First-principles data

rev-vdW-DF2 predicts that sudovikovite (PtSe2) has a lattice constant a of 3.784 Å, a lattice constant c of 4.980 Å, a density of 9.493 g/cm³, a mean distance to the nearest neighbour of 2.539 Å and a mean spacing of the layers of 4.980 Å. Measurements on it find a = 3.73, c = 5.07 Å (CdI2 type, X-ray diffraction) and a density of 9.53 g/cm³.
r2SCAN+D3(BJ) predicts that a Br substitutional on S (site 4 of 7) in S7 Ta1 Te1 W3 in #156 (1 in 28) has a density of states within about 0.4 eV of the Fermi level of 0.274 states/eV per atom.
DFT-r2SCAN predicts that Sn6 V6 Y1 in #191 has a density of states within about 0.4 eV of the Fermi level of 0.558 states/eV per atom.
vdW-DF3-opt1 gives a (10-10) slab of Ge1 Ni6 Zn2 (about 12 Å thick (on the ordered crystal's own axes)) a calculated band gap of 0.0 eV.
DFT-HSE06 predicts that the (100) surface plane of Hf2 Mg3 N6 Ti1 in #12 (13.2 Å film) has a mean distance to the nearest neighbour of 2.115 Å, a distance between the film's outermost nuclei of 11.05 Å and a shortest distance between two atoms of 2.006 Å.
DFT-PBEsol gives As3 Ga7 In1 P5 in #8 a shear modulus (Hill average) of 45.77 GPa, a Young's modulus (Hill average) of 114.4 GPa, a Poisson's ratio (Hill average) of 0.249 and a Vickers hardness (empirical estimate) of 6.912 GPa.
PET-OMat-S (machine-learned potential) predicts that the (10-10) surface plane of Cu1 Sc3 Si2 Zn3 in #189 (5.5 Å film) has a surface energy of 1.5 J/m2.
rVV10 gives a Sb substitutional on Pt (site 3 of 3) in Pt3 S1 Se7 Ti1 in #8 (1 in 6) (remark: doubtful: it relaxed to a cell whose proportions differ from the given one's by over 8%) a density of states within about 0.4 eV of the Fermi level of 0.273 states/eV per atom.
DFT-HSE06 gives a (11-20) slab of Mg3 Pd1 (about 12 Å thick, with Li for the outermost Mg) (remark: doubtful) a density of states within about 0.2 eV of the Fermi level of 0.358 states/eV per atom.
rev-vdW-DF2 predicts that a freestanding sheet of S4 Se2 Sn3 in #12 (1 layer) has an ionization potential of 6.3 eV.
DFT-r2SCAN gives a neutral Se monovacancy in spinel MgIn2Se4 (28-atom cell) a mean outward shift of the defect site's first shell of neighbours of -0.058 Å and a largest shift of a host atom of 1.365 Å.
DFT (LDA) predicts that Ga substituting for Cd (site 5 of 6) in Cd2SSe in Pmm2 (1 in 16) (remark: doubtful: it includes the strain energy of another functional's geometry) has a substitution energy of 0.5 eV.